First-principles data

RPBE predicts that Si diffusion along the Σ5 (001) twist grain boundary in fcc Ir (remark: the same calculation in r2SCAN missed its lab check; may depend on the cell's width) has an E<sub>m</sub> of the Si interstitial/interstitialcy along [310] of 2.22 eV and an E<sub>m</sub> of the Si interstitial/interstitialcy along [-130] of 2.22 eV.